{"compound": "B2BaGa2O7", "space_group": "Cmcm", "method": "r2SCAN", "calculated band gap [eV]": 4.8}